1. orthorhombic Nb3N [Pnma, #62], single oxygen impurity atom: r2SCAN meta-GGA solution energy of O on the N site -4.25 eV, solution energy of O on the N site at saturation 0.19 eV, ΔV per O-for-N substitution 0.3 Å3
2. CoSi4 [I4/mmm], interstitial C: r2SCAN meta-GGA C–host binding energy for a single guest atom -2.18 eV, ΔV on adding one C atom 10.0 Å3, change in total magnetic moment of the cell on adding one C atom 0.00 Bohr magnetons
3. monoclinic Cu2HgSnSeS3 [Cm, #8]: the study of doping limits (r2SCAN, against HSE06's band edges) n-type pinning energy below the CBM -0.15 eV, lowest Fermi level attainable by p-type doping, referenced to the VBM 0.18 eV
4. monoclinic Ag2In2GeS6 [Cc, #9]: HSE06 hybrid DFT calculated minimum direct band gap 2.07 eV, calculated band gap with SOC 2.06 eV; vs experiment: band gap = 1.96 eV (monoclinic), optical gap = 2.0 eV (single crystal, 200 K)
5. monoclinic CaY2Te4 [C2/m, #12]: r2SCAN+rVV10 formation energy -1.75 eV per atom
6. rhombohedral Y2C [R-3m, #166]: DFT-LDA magnetization M 0.00 μB per atom
7. TiPd5Ge [P4/mmm]: r2SCAN meta-GGA crystallographic density D_x 10.04 g cm⁻³, energy above the convex hull of competing phases -8 meV per atom, energy of cohesion 4.75 eV per atom, DOS at the Fermi level 0.30 per eV per atom
8. tetragonal ordered Ge0.5Si0.5O2 [I-4, #82]: r2SCAN meta-GGA r2SCAN high-frequency relative permittivity 2.37
9. monoclinic AuAsO4 [C2/c, #15]: r2SCAN meta-GGA modulus of elasticity in shear 16 GPa, Young's modulus 40 GPa
10. Ir2SnSb [P-6m2], (21-30) surface: r2SCAN+rVV10 surface energy 1.70 J m⁻²
11. tetragonal NdCo9Si2 [I41/amd, #141]: r2SCAN meta-GGA (remark: 4f moments left out) magnetization M 1.07 μB per atom; vs experiment: saturation moment per atom = 0.925 μB (BaCd11-derived tetragonal, 4.2 K)
12. Mg4Zr [C2/m]: r2SCAN meta-GGA modulus of elasticity in shear 28 GPa, Young's modulus 72 GPa
13. monoclinic Mg2Ge2As3P [C2, #5]: HSE06 with spin-orbit coupling where it matters, averaged at 300 K, over all directions average hole effective mass (HSE06) 0.37 m_e
14. rhombohedral CuSnPTe [R3m, #160]: r2SCAN+rVV10 formation energy -0.10 eV per atom
15. trigonal TaTeS [P3m1, #156]: r2SCAN+rVV10 B_0 42 GPa
16. Bi4Sb2S9 [C2/c], (110) surface: r2SCAN+rVV10 (remark: perhaps lowered by a distortion) surface energy 0.30 J m⁻²
17. (201) monoclinic U2C2Se surface [C2/c, #15]: r2SCAN+rVV10 surface energy 1.38 J m⁻²
18. Li2CN2 [I4/mmm]: r2SCAN+rVV10 magnetization M 0.00 μB per atom
19. monoclinic BaBeSiO4 [Cm, #8]: HSE06 hybrid DFT calculated minimum direct band gap 6.38 eV, calculated band gap with SOC 6.32 eV
20. tetragonal AgCu2SbTe4 [I-42m, #121], selenium in an interstitial position (Se_i): r2SCAN+rVV10 (remark: with the framework broken) Se–host binding energy for a single guest atom -1.17 eV
21. orthorhombic CaZn2F6 [Pbcn, #60]: HSE06 hybrid DFT calculated minimum direct band gap 6.96 eV
22. tetragonal MgHg2CdSe4 [I-42m, #121], lithium in an interstitial position (Li_i): a hydrogen-like model (on r2SCAN+rVV10's band mass) (remark: a hydrogen-like estimate) donor ionisation energy (E_C − E_D) 0.01 eV, ionisation energy of the defect's deepest level with respect to the closer band edge 0.01 eV
23. orthorhombic LaZn3As3 [Pnma, #62]: a learned potential, on slabs that it relaxed and DFT didn't area-weighted surface energy of the Wulff shape (MLIP-relaxed slabs, no DFT relaxation) 0.76 J m⁻², fractional contribution of the dominant facet family to the Wulff surface area, using MLFF-relaxed rather than DFT-relaxed slabs 40 %, flatness of the equilibrium crystal shape from slabs relaxed with a machine-learning potential rather than DFT 1.22, elongation of the Wulff polyhedron based on surface slabs relaxed by a machine-learned force field instead of DFT 1.002, ECS sphericity from MLFF-relaxed slabs without DFT relaxation 0.89
24. tetragonal In2GeSe [I-42d, #122]: HSE06 hybrid DFT calculated electronic band gap 0.39 eV